DFT results

- tetragonal CuInGeS<sub>4</sub> (space group I-4): HSE06 with spin-orbit coupling m*<sub>DOS</sub>,e (n side) 0.29 m_0, calculated E<sub>g</sub>^dir − E<sub>g</sub> 0.00 eV
- tetragonal MgBeSi<sub>2</sub>P<sub>4</sub> (space group I-4): HSE06 with spin-orbit coupling m*<sub>DOS</sub>,e (n side) 0.38 m_0, calculated E<sub>g</sub>^dir − E<sub>g</sub> 0.00 eV
- orthorhombic CsCu<sub>5</sub>S<sub>3</sub> (space group Pmma): HSE06 with spin-orbit coupling m*<sub>DOS</sub>,e (n side) 1.36 m_0, calculated E<sub>g</sub>^dir − E<sub>g</sub> 0.02 eV
- triclinic K<sub>2</sub>SnS<sub>3</sub> (space group P-1): HSE06 with spin-orbit coupling m*<sub>DOS</sub>,e (n side) 0.46 m_0, calculated E<sub>g</sub>^dir − E<sub>g</sub> 0.01 eV
- orthorhombic Cd<sub>2</sub>SnSiN<sub>4</sub> (space group Pmn2<sub>1</sub>): HSE06 with spin-orbit coupling m*<sub>DOS</sub>,e (n side) 0.23 m_0, calculated E<sub>g</sub>^dir − E<sub>g</sub> 0.00 eV
- monoclinic CuCdGaS<sub>3</sub> (space group Cm): HSE06 with spin-orbit coupling m*<sub>DOS</sub>,e (n side) 0.21 m_0, calculated E<sub>g</sub>^dir − E<sub>g</sub> 0.00 eV